Computed values

The reaction Mo(PhEt)2 → Mo(PhEt)* + PhEt (Mo(PhEt)2 = bis(ethylbenzene)molybdenum) on bare amorphous Al2O3 (1.11 nm² cell, gas at 10 Pa) was studied in transition-state theory on optB88-vdW//r2SCAN+rVV10 (remark: r2SCAN+rVV10 missed its lab check on sticking probabilities; a lower path may exist; crowded by its periodic images; from a constrained structure, not a true saddle; includes a rearrangement of the surface; one patch of a glass that a learned potential made; with estimated vibrations), where its Arrhenius E<sub>a</sub> of the reaction from the adsorbed state at 250 °C equals 1.31 eV and its log10 of the forward rate constant from the adsorbed state (s⁻¹) at 250 °C equals -1.5.